DFT results

Al3Ni8B in P422 by r²SCAN => formation energy per atom -0.18 eV atom⁻¹
Cd2BeTe3 in P3m1, -1.2% biaxial strain in the (0001) plane by evGW0@r²SCAN => theoretical band gap 2.10 eV
ScBaSiF in P4/nmm, -0.75% biaxial strain in the (100) plane by MACE-MPA-0 (machine-learned potential) => lowest Γ-point phonon frequency excluding acoustic modes (imaginary reported as negative) 60.33 cm^-1
SnCsCO3F in P-6m2 by EV93 => CBM effective mass 0.61 m_e
Cd2Hg2ZnS5 in I-4m2, -1% biaxial strain in the (001) plane by HSE (remark: without LO-TO splitting) => highest optical phonon frequency at Γ 304 cm^-1
Fe7Mn in Fm-3m, on the lattice of MnNi7 by HSE03 => lowest Γ-point phonon frequency excluding acoustic modes (imaginary reported as negative) 127.4 cm^-1
Ga2PdPt3Y2 in P3m1 by AM05 => formation energy per atom -1.00 eV atom⁻¹
Al2FeSi in P63/mmc by HSE => bulk modulus 168 GPa